## amorphous SiO2 surface bearing 4.1 OH groups per nm², reaction O-H* + O-B(OH)2* → (O)2B(OH)* + H2O (condensation; following O-H* + BCl3 → O-BCl2* + HCl and then O-BCl2* + H2O → O-BCl(OH)* + HCl and then O-BCl(OH)* + H2O → O-B(OH)2* + HCl; the grafted B is bonded to one O of the surface), surface cell area 1.45 nm²
RPBE//r²SCAN+rVV10 results
remark: not checked against measurements; one patch of a glass that a learned potential made
reaction barrier: 0.80 eV
backward barrier from the adsorbed products: 0.95 eV

## missing O atom near the interface of a GeO2 film on Ge(001), 1.9 Å into the amorphous GeO2 from interface 1, total charge 0, reaction: Ge-Ge + HF → Ge-F + H-Ge
r2SCAN results
remark: one path at one site in one model; an end point may not be fully relaxed; the products have a lower arrangement; not checked against measurements
final-state energy relative to the isolated neutral site and gas-phase HF: 0.11 eV

## the reaction Mo(PhEt)2* + O* → Mo(PhEt)* + cyclo[C(CH2CH3)(O)CHCHCHCHCH]* on Mo(110), PhEt: ethylbenzene
harmonic transition-state theory on optB88-vdW//rev-vdW-DF2 results
remark: the same calculation in rev-vdW-DF2 missed its lab check on barriers; an adsorbate's ring lies on the surface, and has nearly left its metal; the path may rise further; only an estimate, as no saddle converged
lg(k_rev/s⁻¹) at 300 °C, site-normalised, unit coverages: -12.7

## amorphous In-Ga-O with In:Ga = 1:2, In atom (bonded to 5 O; 3.91 Å from the defect) at an O vacancy holding one H (charge +1; as H on metal; the missing O was bonded to 1 In and 2 Ga; nearest metals Ga at 1.7 Å, In at 2.0 Å, Ga at 2.6 Å, Ga at 3.3 Å and In at 3.4 Å)
r2SCAN results
remark: not checked against measurements; a learned potential made the glass; without the cell's charged background, about 0.2 eV higher per unit of positive charge; with the core hole its sign may differ
initial-state indium 1s core-electron binding energy minus its mean value in the film without defects: -0.02 eV
initial-state indium 1s core-electron binding energy minus that of the same atom without the defect: 0.11 eV

## Re [P6_3/mmc], cleavage along the (10-10) plane, cut across the 1.59 Å interlayer gap
r2SCAN results
remark: in r2SCAN the structure is unstable, or nearly so, even before it's strained
bonds cut per unit area of the cleavage plane: 48.8 per nm²
longitudinal modulus along the plane normal: 645 GPa

## amorphous In-Zn-O with In:Zn = 1:5, O atom (neighbours Zn at 1.97 Å (which has 4 O), Zn at 2.01 Å (5 O), Zn at 2.01 Å (4 O), In at 2.21 Å (5 O)), pristine structure from quench run 4
LAK ΔSCF on r²SCAN geometries results
remark: not checked against measurements; a learned potential made the glass
ΔE_B(O 1s) with respect to the pristine-film O average: -0.01 eV

## the reaction MoI4* → MoI3* + I* on Si-terminated Mo3Si(110) precovered with 3.7 N(CH3)2 per nm², 1.35 nm² cell
harmonic transition-state theory on rev-vdW-DF2 results
remark: this method missed its lab check on clean surfaces' barriers; the layer rearranges into a higher form than its reference, and a lower one may exist; the barrier may be too high, as the path starts above the reactants' lowest state; the search may have missed a lower arrangement of the layer; may be too fast, as any rise to the separated fragments isn't counted
log10 of the rate constant of the forward reaction in s⁻¹ at 200 °C: 0.4
log10 of the rate constant of the forward reaction in s⁻¹ at 300 °C: 2.5
log10 of the rate constant of the forward reaction in s⁻¹ at 400 °C: 4.0

## Si [Fd-3m], 30° Shockley partial dislocation with an He interstitial, Burgers vector 1/6⟨112⟩, line along ⟨110⟩, glide plane (111), core structure: glide set, with its core atoms paired along the line, one defect per 15.4 Å of line
r2SCAN results
remark: this method missed its lab check
segregation energy to the dislocation with E_F at VBM + 0.14 eV, sign chosen so that positive means attraction: 0.71 eV
segregation energy to the dislocation with E_F at VBM + 0.73 eV, sign chosen so that positive means attraction: 0.71 eV

## amorphous In-Ga-Zn oxide (In:Ga:Zn = 3:2:1), In atom (bonded to 6 O; 2.70 Å from the defect) at interstitial H (charge +1; as a hydroxyl; nearest metals Ga at 2.3 Å, Zn at 2.5 Å, Ga at 2.7 Å, In at 2.7 Å and Ga at 3.0 Å)
r2SCAN results
remark: such values missed their lab check, which had only other elements; a learned potential made the glass
¹¹⁵In quadrupolar coupling constant C_Q: -294 MHz
EFG asymmetry parameter η: 0.83

## Si (Fd-3m) substitutionally doped with 1.5×10²¹ cm⁻³ Mn (3.12 at.%), without spin-orbit coupling, periodic arrangement of neutral dopant atoms, undoped bulk r2SCAN cell dimensions
r2SCAN results
remark: not checked against measurements; its carriers are neither clearly free nor bound; the valence band edge is ill-defined
calculated centroid of the lowest majority-spin in-gap impurity band above the VBM: 0.13 eV
calculated E_IB,bottom − E_V for the lowest majority-spin impurity band in the gap: -0.09 eV
calculated top of the lowest impurity band in the majority-spin channel in the band gap, measured from the valence band maximum: 0.90 eV
fractional occupation of the lowest-energy majority-spin impurity band in the gap: 79 %
Mn weight of the lowest majority-spin impurity band in the band gap: 35 %
Mn-neighbor weight of the lowest impurity band in the majority-spin gap: 29 %

## amorphous Ga-Zn-O with Ga:Zn = 1:1, O atom (bonded to 1 Ga and 3 Zn; 3.12 Å from the defect) at an O vacancy holding one H (charge +1; as H on metal; the missing O was bonded to 1 Ga and 2 Zn; nearest metals Zn at 1.7 Å, Zn at 2.0 Å, Ga at 2.9 Å, Ga at 3.0 Å and Ga at 3.4 Å)
r2SCAN results
remark: such values missed their lab check; a learned potential made the glass
¹⁷O NMR quadrupolar coupling parameter C_Q: 3.14 MHz
EFG asymmetry parameter η: 0.67

## Pb2ZrTiO6 [R3m], Ni on Zr's site
HSE06 results
remark: not converged with the cell's size; less sure for a partly filled d or f shell; the carriers may be the host's own; a charge may not be stable; the host's gap is unsure; this method missed its lab check
triple acceptor level (2-/3-) above E_v: 3.39 eV
triple acceptor level (2-/3-) below E_c: 0.53 eV

## aqueous cleavage of the Hf-O bond of Hf(OH)3-OY(OH)2(H2O) (a cluster model of doped or mixed HfO2) by acid hydrolysis with H3O⁺, 3 extra explicit H2O, [etchant] = 1 M, hydrolysis pathway
r²SCAN-D4/SMD//B3LYP-D4 results
remark: this method missed its lab check; includes the metal's uptake of water; the metal may hold too few waters; forms with a further bridge, which can be much lower, were left out
Gibbs free energy of the reactant complex relative to the separated reactants at 25 °C: -142.7 kJ mol⁻¹

## surface reaction SiH3SiH2SiH2(a) → SiH2SiH2(a) + SiH3(a) on NiSi(010) terminated by both Ni and Si atoms (cell with b < a < c)
r²SCAN+rVV10//rev-vdW-DF2 results
remark: not checked against measurements; an adsorbate has partly split; a pose with a barely broken bond is lower
Δ_rE for separately adsorbed species: -0.40 eV

## rutile GeO2 (P42/mnm) with Mo on 6.25% of the Ge sites (2.2×10²¹ cm⁻³), periodic array of neutral dopants, at the undoped r2SCAN lattice, no spin-orbit coupling
TASK on r²SCAN geometries results
remark: not checked against measurements
calculated mean energy of the third-lowest majority-spin Mo d level in the gap (above the valence band edge): 2.88 eV
calculated bottom of the third-lowest majority-spin Mo d level in the gap (above the valence band edge): 2.83 eV
calculated top of the third-lowest majority-spin Mo d level in the gap (above the valence band edge): 2.91 eV
filling of the third-lowest majority-spin Mo d level in the gap: 0.0 %
share on Mo of the third-lowest majority-spin Mo d level in the gap: 76 %

## V atom occupying an W site in amorphous W4N, site-averaged
RPBE on r²SCAN geometries results
remark: not checked against measurements; a learned potential made the glass; sites were chosen for an easy hop of the host's atom
hopping barrier to a neighbouring vacant W site: 0.62 eV